ωB97M-V run on gas-phase reaction InCl2(NEtMe) → InCl2(NHMe) + C2H4 finished: imaginary frequency of the transition state (absolute value) = 1164 cm-1, TS C-H bond distance (cleaving bond) = 1.707 Å, TS N-C bond distance (cleaving bond) = 1.566 Å, transition-state N-H bond length (bond being formed) = 1.149 Å
PBE0-D3(BJ) run on gas-phase reaction Hf(nPr)Cl3 → HfHCl3 + propene finished: imaginary frequency of the transition state (absolute value) = 219 cm-1, TS C-H bond distance (cleaving bond) = 1.824 Å, TS Hf-C bond distance (cleaving bond) = 2.462 Å, transition-state Hf-H bond length (bond being formed) = 1.840 Å
PBE0-D3(BJ) run on the gas-phase reaction GeH3Me → GeH2 + CH4 finished: imaginary frequency of the transition state (absolute value) = 1206 cm-1, TS Ge-H bond distance (cleaving bond) = 1.540 Å, TS Ge-C bond distance (cleaving bond) = 2.308 Å, transition-state C-H bond length (bond being formed) = 1.632 Å
PBE0-D3(BJ) run on gas-phase reaction AsH2(OEt) → AsH + EtOH finished: imaginary frequency of the transition state (absolute value) = 1506 cm-1, TS As-H bond distance (cleaving bond) = 1.663 Å, TS As-O bond distance (cleaving bond) = 2.010 Å, transition-state O-H bond length (bond being formed) = 1.268 Å
PBE0-D3(BJ) run on gas-phase reaction Ge2H6 + NH3 → GeH2(GeH3)(NH2) + H2 finished: imaginary frequency of the transition state (absolute value) = 956 cm-1, TS N-H bond distance (cleaving bond) = 1.134 Å, TS Ge-H bond distance (cleaving bond) = 2.178 Å, d‡(H···H), forming bond = 1.272 Å, transition-state Ge-N bond length (bond being formed) = 1.996 Å
PBE0-D3(BJ) run on the gas-phase reaction BiH2(hmds) → BiH + SiMe3(NHSiMe3), hmds: bis(trimethylsilyl)amido finished: imaginary frequency of the transition state (absolute value) = 1419 cm-1, TS Bi-H bond distance (cleaving bond) = 1.853 Å, TS Bi-N bond distance (cleaving bond) = 2.350 Å, transition-state N-H bond length (bond being formed) = 1.542 Å
PBE0-D3(BJ) run on the gas-phase reaction Hf(MeCp)2Me(OMe) + HF → Hf(MeCp)2F(OMe) + CH4 finished: imaginary frequency of the transition state (absolute value) = 363 cm-1, TS F-H bond distance (cleaving bond) = 1.078 Å, TS Hf-C bond distance (cleaving bond) = 2.418 Å, transition-state C-H bond length (bond being formed) = 1.470 Å, transition-state Hf-F bond length (bond being formed) = 2.559 Å
ωB97M-V run on gas-phase reaction HfCpEt3 → HfCpHEt2 + C2H4 finished: imaginary frequency of the transition state (absolute value) = 210 cm-1, TS C-H bond distance (cleaving bond) = 1.902 Å, TS Hf-C bond distance (cleaving bond) = 2.543 Å, transition-state Hf-H bond length (bond being formed) = 1.885 Å
PBE0-D3(BJ) run on gas-phase reaction vtms → Si(CH2)(CH3)(CHCH2) + CH4, vtms: vinyltrimethylsilane, SiC5H12 finished: magnitude of the imaginary frequency at the transition state = 1438 cm-1, stretched C-H bond length in the TS geometry (bond breaking) = 1.718 Å, stretched Si-C bond length in the TS geometry (bond breaking) = 2.216 Å, forming C-H bond distance at the TS = 1.339 Å
PBE0-D3(BJ) run on gas-phase reaction InH2(iPr) → InH3 + propene finished: imaginary frequency of the transition state (absolute value) = 950 cm-1, TS C-H bond distance (cleaving bond) = 1.655 Å, TS In-C bond distance (cleaving bond) = 2.377 Å, transition-state In-H bond length (bond being formed) = 1.864 Å
PBE0-D3(BJ) run on gas-phase reaction ZnH(tBu) → ZnH2 + Me2C=CH2 finished: imaginary frequency of the transition state (absolute value) = 925 cm-1, TS C-H bond distance (cleaving bond) = 1.633 Å, TS Zn-C bond distance (cleaving bond) = 2.087 Å, transition-state Zn-H bond length (bond being formed) = 1.668 Å
PBE0-D3(BJ) run on gas-phase reaction Al(OtBu)3 + H2S → Al(OtBu)2(SH) + tBuOH finished: imaginary frequency of the transition state (absolute value) = 664 cm-1, TS S-H bond distance (cleaving bond) = 1.509 Å, TS Al-O bond distance (cleaving bond) = 1.780 Å, transition-state O-H bond length (bond being formed) = 1.415 Å, transition-state Al-S bond length (bond being formed) = 2.450 Å
PBE0-D3(BJ) run on gas-phase reaction SbH2(NH2) → SbH + NH3 finished: imaginary frequency of the transition state (absolute value) = 1585 cm-1, TS Sb-H bond distance (cleaving bond) = 1.809 Å, TS Sb-N bond distance (cleaving bond) = 2.218 Å, transition-state N-H bond length (bond being formed) = 1.450 Å
ωB97M-V run on gas-phase reaction SiH2Br2 → SiHBr + HBr finished: magnitude of the imaginary frequency at the transition state = 718 cm-1, stretched Si-Br bond length in the TS geometry (bond breaking) = 2.721 Å, stretched Si-H bond length in the TS geometry (bond breaking) = 1.71 Å, forming Br-H bond distance at the TS = 1.629 Å
PBE0-D3(BJ) run on gas-phase reaction Al(CH3CH(CH3)O)I2 → AlHI2 + CH3C(CH3)O finished: magnitude of the imaginary frequency at the transition state = 335 cm-1, stretched C-H bond length in the TS geometry (bond breaking) = 1.978 Å, stretched Al-O bond length in the TS geometry (bond breaking) = 1.852 Å, forming Al-H bond distance at the TS = 1.639 Å
PBE0-D3(BJ) run on gas-phase reaction GeH3(CF3) → GeH2 + CHF3 finished: imaginary frequency of the transition state (absolute value) = 1047 cm-1, TS Ge-H bond distance (cleaving bond) = 1.559 Å, TS Ge-C bond distance (cleaving bond) = 2.440 Å, transition-state C-H bond length (bond being formed) = 1.585 Å